DFT results

Calculations on a ZrInSn(001) slab (space group Cmcm) (film 6.2 angstroms in thickness) with HSE06 yield a workfunction of 3.97 eV.